Simulation summary

Q: What does PET-MAD-S 1.6 (machine-learned potential) give for tetragonal Al₂InTi₃ [P4/mmm]?
A: The C44 is 89.76 GPa, the Poisson's ratio (Voigt–Reuss–Hill average) is 0.251, the polycrystalline longitudinal elastic wave velocity vl is 6.136 km/s, the speed of sound (shear waves, polycrystal) is 3.539 km/s and the Debye temperature (elastic) is 454.3 K.

Q: What does MS1 give for tetragonal SSe₄Sn₅ [I4/mmm] (remark: doubtful: it includes the strain energy of another functional's geometry)?
A: The E_f is -0.34 eV atom⁻¹.

Q: What does DFT (r2SCAN) give for hafnium incorporated on the copper sublattice (site 2 of 2) in tetragonal Cu₂GeTe₄Zn [I-4] (1 out of 8)?
A: The calculated HOMO-LUMO gap is 0.000 eV.

Q: What does MACE-MPA-0 (machine-learned potential) give for the rhombohedral Cl₆HgMnRb₂ (11-20) surface [R-3] (10.9-Å-thick slab) (remark: not the ground state)?
A: The E_surf is 0.06 J/m^2.

Q: What does r2SCAN+D3(BJ)-ATM give for a neutral Ca-on-La antisite in BaCa2LaAg4 [R-3m] (32-atom cell, from the pure elements)?
A: The defect formation energy is 0.21 eV.

Task: estimate the hybrid DFT (HSE06) result for the hexagonal Ni₂RhSc₃Sn₃ (10-10) surface [P-62m] (12.6-Å-thick slab).
Answer: N(E) within ~0.2 eV of EF 0.429 states/eV per atom

Task: estimate the hybrid DFT (HSE06) result for the (001) surface of La2NTe [P4/nmm] (9.3 Å film).
Answer: E_vac − EF 1.48 eV

Task: estimate the r2SCAN+rVV10 result for nickel incorporated on the sulfur sublattice (site 2 of 3) in monoclinic titanium trisulphide (TiS₃) [P2₁/m] (doped with 16.7% nickel).
Answer: mean dopant–nearest-neighbour distance 2.195 angstrom and relative change in mean atomic volume 0.854 %